compound; case; method; remark; result
CH₃N(C)CH₂CH₂N on the Al/Ni-terminated (110) surface of NiAl; -; r²SCAN+rVV10//rev-vdW-DF2; the same calculation in rev-vdW-DF2 missed its lab check; formation energy (against CH4(g), NH3(g) and H2(g)) 4.96 eV
gas-phase reaction SnF4 → SnF3 + F; -; a collision-limit estimate on r²SCAN-D4//PBE0-D3(BJ); not checked against measurements; "log10 of an upper bound on the high-pressure rate constant in s⁻¹ (200 °C) -30.5; log10 of an upper bound on the high-pressure rate constant in s⁻¹ (300 °C) -22.1; log10 of an upper bound on the high-pressure rate constant in s⁻¹ (400 °C) -16.2"
Au_3 cluster on TiN(111) with O at 100% of the next-layer N sites; lowest-energy structure found, unreacted with the surface; RPBE; "the same calculation in r2SCAN+rVV10 missed its lab check; rests on an intact structure that is metastable against reacting with the surface; an idealized termination"; "binding energy per atom against isolated adatoms (positive if bound) 1.22 eV; energy to detach one atom as an isolated adatom 1.41 eV; energy per atom relative to the bulk metal 1.19 eV; binding energy per atom against free atoms (positive if bound) 1.27 eV"
amorphous multicomponent oxide with In, Ga and Zn cations in a mole ratio of 4:1:1; In atom (bonded to 6 O at 2.06 to 2.39 Å), defect-free, melt-quenched sample 2; LAK on r²SCAN geometries; "such values missed their lab check, which had only other elements; a learned potential made the glass"; quadrupole coupling C_Q of ¹¹⁵In -169 MHz